Simulation summary

Compound & System & Theory & Remark & Result \\
\hline
amorphous indium gallium zinc oxide with an atomic ratio of In:Ga:Zn = 1:3:2 & O atom (of those within 4 Å) whose 1s level changes most at an O vacancy (charge +2) & r²SCAN with half a core hole & such values missed their lab check; a learned potential made the glass; some sites include a lasting rearrangement of the glass & centroid energy E$_{c}$ of the O K-edge X-ray absorption spectrum (integration window 528–548 eV, 1 eV broadening, measured ZnO peak as energy calibrant, largest value for 33 sites) 539.51 eV; 1σ spread of the O K-edge absorption centroid over 33 sites 0.28 eV; centre of gravity of the oxygen K-edge absorption spectrum in the range 528–548 eV (broadened by 1 eV, calibrated to the experimental ZnO peak), mean for the 5 sites with 1 In and 2 Ga nearest neighbours 538.83 eV; 6-site mean of the normalised first moment M$_{1}$/M$_{0}$ of the O K-edge XAS for absorbers bonded to 1 In, 2 Ga and 1 Zn (528–548 eV integration window, 1 eV broadening, calibrated against the measured ZnO peak) 538.84 eV \\
amorphous Ga-Zn oxide (Ga:Zn = 1:2) & O atom (of those within 4 Å) whose 1s level changes most at an O vacancy (charge 0) & r²SCAN with half a core hole & such values missed their lab check; a learned potential made the glass; some sites include a lasting rearrangement of the glass & centre of gravity of the oxygen K-edge absorption spectrum in the range 528–548 eV (broadened by 1 eV, calibrated to the experimental ZnO peak), mean for the 6 sites with 2 Ga and 1 Zn nearest neighbours 539.02 eV; centre of gravity of the oxygen K-edge absorption spectrum in the range 528–548 eV (broadened by 1 eV, calibrated to the experimental ZnO peak), mean for the 5 sites with 1 Ga and 2 Zn nearest neighbours 538.93 eV; centre of gravity of the oxygen K-edge absorption spectrum in the range 528–548 eV (broadened by 1 eV, calibrated to the experimental ZnO peak), mean for the 5 sites with 1 Ga and 3 Zn nearest neighbours 538.95 eV; centre of gravity of the oxygen K-edge absorption spectrum over 528–548 eV, with 1 eV broadening and calibration to the measured peak of ZnO, averaged across the 8 sites with 4 Zn as bonded neighbours 538.87 eV; mean shift of the O K-edge absorption onset relative to the same atom in the defect-free structure (28 sites) -0.44 eV; lowest value over 28 sites of the oxygen K-edge X-ray absorption onset shift, referenced to the same atom without the defect -1.38 eV \\
amorphous In-Ga-Zn oxide (In:Ga:Zn = 2:1:3) & O atom (of those within 4 Å) whose 1s level changes most at an O vacancy (charge +2) & LAK with a full core hole on r²SCAN geometries & such values missed their lab check; a learned potential made the glass; some sites include a lasting rearrangement of the glass & 5-site mean of the normalised first moment M$_{1}$/M$_{0}$ of the O K-edge XAS for absorbers bonded to 1 In, 1 Ga and 2 Zn (528–548 eV integration window, 1 eV broadening, calibrated against the measured ZnO peak) 538.55 eV; centre of gravity of the oxygen K-edge absorption spectrum in the range 528–548 eV (broadened by 1 eV, calibrated to the experimental ZnO peak), mean for the 7 sites with 1 In and 3 Zn nearest neighbours 538.36 eV; mean shift of the O K-edge absorption onset relative to the same atom in the defect-free structure (30 sites) -0.20 eV; lowest value over 30 sites of the oxygen K-edge X-ray absorption onset shift, referenced to the same atom without the defect -1.30 eV; edge-onset shift ΔE in the O K-edge absorption spectrum versus the same atom in the defect-free host, highest of 30 sites 0.41 eV; O K-edge onset shift std. dev. (1σ, 30 sites) 0.37 eV \\
a-InGaZnO$_{4}$ obtained at a quenching rate of 270 K ps⁻¹ & random O atom, defects: none & LAK with a full core hole on r²SCAN geometries & such values missed their lab check; a learned potential made the glass & centre of gravity of the oxygen K-edge absorption spectrum in the range 528–548 eV (broadened by 1 eV, calibrated to the experimental ZnO peak), mean for the 5 sites with 3 In and 1 Zn nearest neighbours 538.17 eV; centre of gravity of the oxygen K-edge absorption spectrum in the range 528–548 eV (broadened by 1 eV, calibrated to the experimental ZnO peak), mean for the 5 sites with 1 In and 2 Ga nearest neighbours 538.53 eV; 6-site mean of the normalised first moment M$_{1}$/M$_{0}$ of the O K-edge XAS for absorbers bonded to 1 In, 1 Ga and 1 Zn (528–548 eV integration window, 1 eV broadening, calibrated against the measured ZnO peak) 538.47 eV; 7-site mean of the normalised first moment M$_{1}$/M$_{0}$ of the O K-edge XAS for absorbers bonded to 1 In, 1 Ga and 2 Zn (528–548 eV integration window, 1 eV broadening, calibrated against the measured ZnO peak) 538.53 eV; centre of gravity of the oxygen K-edge absorption spectrum in the range 528–548 eV (broadened by 1 eV, calibrated to the experimental ZnO peak), mean for the 5 sites with 1 In and 3 Zn nearest neighbours 538.47 eV \\